With vdW-DF-C09, we obtain for MnFe<sub>2</sub>Pd<sub>3</sub>Ni<sub>6</sub> [Pmm2] (biaxially strained by +2.4% in the (001) plane, cell otherwise fixed) a density of states within about 0.4 eV of the Fermi energy of 0.835 states/eV per atom, a spin polarization near the Fermi level of -45.80 % and a maximum atom-resolved spin moment of 3.460 Bohr magnetons.
With GGA-PBEsol, we obtain for Ta2NbCo9 [P-3m1] (at 7.5 GPa) a density of states within about 0.4 eV of the Fermi energy of 1.036 states/eV per atom.
Calculations on Ni<sub>2</sub>CuAl [P3m1] (keeping the Ni<sub>2</sub>CuSn lattice) with revPBE yield a density of states within about 0.4 eV of the Fermi energy of 0.733 states/eV per atom.
Calculations on RbFe<sub>2</sub>S<sub>3</sub> [Cmcm] (uniaxial strain ε = +0.8% along [100]) with r²SCAN yield a density of states within about 0.4 eV of the Fermi energy of 0.570 states/eV per atom, a spin polarization near the Fermi level of 44.83 % and a maximum atom-resolved spin moment of 2.275 Bohr magnetons.
With GGA-PBE, we obtain for TiNbTa2Si8 [C222] (-1.2% biaxial strain in the (010) plane) a density of states within about 0.4 eV of the Fermi energy of 0.307 states/eV per atom, a strain energy of 6.124 meV atom⁻¹ and a ⟨σ<sub>∥</sub>⟩ (tension positive) of -5.757 GPa.
With GGA-PBEsol, we obtain for Zr<sub>3</sub>Mo<sub>3</sub>C<sub>4</sub>Si<sub>2</sub> [P-3m1] a density of states within about 0.4 eV of the Fermi energy of 0.489 states/eV per atom.
With AM05, we obtain for NbTiGe2 [Pmmm] a density of states within about 0.4 eV of the Fermi energy of 0.579 states/eV per atom.
With DFT-LDA, we obtain for SnMoTe<sub>4</sub> [P2<sub>1</sub>/m] (at 4 gigapascals) a density of states within about 0.4 eV of the Fermi energy of 0.479 states/eV per atom.
With GGA-PBEsol, we obtain for Mo<sub>3</sub>AlC<sub>2</sub> MAX phase a density of states within about 0.4 eV of the Fermi energy of 0.706 states/eV per atom.
With r2SCAN+rVV10, we obtain for Pb<sub>3</sub>P<sub>2</sub>As<sub>4</sub>Cl<sub>4</sub> [P3m1] a density of states within about 0.4 eV of the Fermi energy of 0.167 states/eV per atom.
With rSCAN, we obtain for Mo3ReSe8 [Pmm2] a density of states within about 0.4 eV of the Fermi energy of 0.222 states/eV per atom.
Calculations on Hf<sub>3</sub>V<sub>2</sub>Se<sub>10</sub> [P-3m1] (-1.5% biaxial strain parallel to (0001)) with PBE+D3(BJ) (remark: doubtful) yield a density of states within about 0.4 eV of the Fermi energy of 0.403 states/eV per atom, a maximum atom-resolved spin moment of 1.213 Bohr magnetons and a strain energy of 4.011 meV atom⁻¹.